According to PET-MAD-S 1.6 (machine-learned potential), the (10-11) face of rhombohedral Ca4Pd2Au in R-3m (12.7 Å thin film) has a surface formation energy of 0.76 J/m^2. According to rev-vdW-DF2, Hf substituting for Ta (site 3 of 3) in Ta3TiVC5 in R3m (1 in 12) (remark: doubtful: the cells may differ in a second way, such as a distortion that only some of them made, so their differences needn't come from the stated change) has a density of states N(E) averaged over approximately EF ± 0.4 eV of 0.337 states/eV per atom. At the hybrid DFT (HSE06) level, a silver dopant on a palladium site in A15 V3Pd in Pm-3n (substitution level 1/8) shows a density of states N(E) averaged over approximately EF ± 0.4 eV of 0.900 states/eV per atom. At the DFT (PBEsol) level, the (001) face of orthorhombic La2Au4Ag3 in Fmmm (7.2 Å thin film) (remark: doubtful) shows a workfunction of 3.89 eV.